First-principles data

r2SCAN+rVV10 run on unsupported (100) nanosheet comprising 6 cationic layers of orthorhombic Pbcn-Hf₀.₅Zr₀.₅O₂, alternating Hf/Zr planes, NH replacing O at a coverage of 1 per 30 Å² per side, indexed to a 4.9 × 5.7 × 5.2 Å cell (remark: not checked against measurements; it may have no barrier to the lower form; only metastable) finished: bond length averaged over cation layer 1 as counted from each of the two surfaces = 2.064 Å, bond length averaged over cation layer 2 as counted from each of the two surfaces = 2.130 Å, bond length averaged over cation layer 3 as counted from each of the two surfaces = 2.091 Å